[HSE06+D3(BJ) + transition-state theory with a kT/h prefactor] O vacancy near the a-HfO₂/monolayer-WS₂ interface, 2.1 Å into the amorphous HfO2 from interface 1, total charge +1, reaction: H in the O vacancy → the vacancy + H on a nearby anion (remark: one path at one site in one model; not checked against measurements): log10 of the ZPE-corrected forward rate constant in s⁻¹ at 125 °C = -18.7, log10 of the ZPE-corrected forward rate constant in s⁻¹ at 400 °C = -5.6
[rev-vdW-DF2] B1 HfC (remark: not checked against measurements): enthalpy of formation = -1.01 eV/atom; vs observed: formation enthalpy = -230.1 kJ/mol (298 K)
[r2SCAN+rVV10] α-cristobalite SiO₂(101) with 4.9 single Si-OH groups per nm², reaction O-Sn(NMe2)3* + OH → O-Sn(NMe2)2(NMeCH2)* + H2O (hydrogen abstraction by a radical; following O-H* + Sn(NMe2)4 → O-Sn(NMe2)3* + HNMe2; the grafted Sn is bonded to one O of the surface), lateral cell area of 1.63 nm²: d(O–H) at the TS (bond formed) = 1.30 Å, transition-state interatomic distance of the C–H bond broken in the reaction = 1.33 Å, lower bound on the imaginary vibrational wavenumber of the transition state = 1016 cm-1
[r2SCAN+rVV10//rev-vdW-DF2] SiF₃N(CH₃)₂ on the Si-terminated (101̄2) surface of TaSi₂ (remark: the same calculation in rev-vdW-DF2 missed its lab check on binding energies): free energy of adsorption with harmonic vibrational contributions at 200 °C and 10 Pa = 0.69 eV, free energy of adsorption with harmonic vibrational contributions at 300 °C and 10 Pa = 0.96 eV, free energy of adsorption with harmonic vibrational contributions at 400 °C and 10 Pa = 1.22 eV